Computed values

Compound; Symmetry; Method; Volume [Å³ per atom]
cubic Al4SbBi3; P-43m; DFT (LDA); 30.3